Computed values

With r²SCAN molecular dynamics, we obtain for the Sb primary knock-on atom (PKA) in Sb₂Te₃ (tetradymite, 6 × Te coordination, 140-atom box at 0 K, r2SCAN+rVV10 equilibrium lattice, recoil about 3° off [112̄0] and 43° off a bond, impact parameter 0.2 Å to the Sb atom 4.3 Å downstream, one 7.57 eV trajectory) a ΔE_pot at 8.04 fs (relative to the pristine crystal) of 0.18 eV, a ΔE_pot at 11.33 fs (relative to the pristine crystal) of 0.35 eV, a ΔE_pot at 18.04 fs (relative to the pristine crystal) of 0.92 eV, a ΔE_pot at 25.1 fs (relative to the pristine crystal) of 1.76 eV, a ΔE_pot at 36.98 fs (relative to the pristine crystal) of 3.17 eV and a ΔE_pot at 52.15 fs (relative to the pristine crystal) of 3.79 eV.
With r²SCAN molecular dynamics, we obtain for the P primary knock-on atom (PKA) in GaP (F4̄3m) (single 14.3 eV recoil event, 4 Ga nearest neighbours, 144-atom supercell at 0 K, initial velocity ~3° from [1̄1̄1̄] and 3° from the vector to one of those neighbours, aimed to miss the Ga atom 2.4 Å ahead by 0.1 Å) (remark: the pseudopotentials are a few % off in the closest collision) a ΔE_pot at 3.6 fs (relative to the pristine crystal) of 1.02 eV, a ΔE_pot at 6.12 fs (relative to the pristine crystal) of 3.55 eV, a ΔE_pot at 9.06 fs (relative to the pristine crystal) of 8.37 eV, a ΔE_pot at 12.87 fs (relative to the pristine crystal) of 10.61 eV, a ΔE_pot at 16.93 fs (relative to the pristine crystal) of 5.09 eV and a ΔE_pot at 26.25 fs (relative to the pristine crystal) of 1.44 eV.
Calculations on the Mo primary knock-on atom (PKA) in MoS₂ (2H, bonded to 6 S, 150-atom periodic cell, 0 K, lattice optimised with r2SCAN+rVV10, four-index PKA direction [0.69 0.31 -1 -0.51], 31° from the closest bond, path 1.2 Å from the S atom lying 2.1 Å ahead, ER = 22.6 eV (single run)) with r²SCAN molecular dynamics yield a ΔE_pot at 764.12 fs (relative to the pristine crystal) of 11.88 eV.
With RPBE on r²SCAN geometries, we obtain for the Al primary knock-on atom (PKA) in AlN (P6₃mc) (WZ, 4 bonds to N, 192-atom cell, 0 K, knock-on ≈3° off [101̄0], 59° from head-on with a bonded atom, impact parameter b = 0.5 Å to N 3.6 Å ahead, E_PKA = 97.2 eV, single run) (remark: not checked against measurements) a maximum potential energy along the trajectory relative to the perfect crystal of 65.78 eV.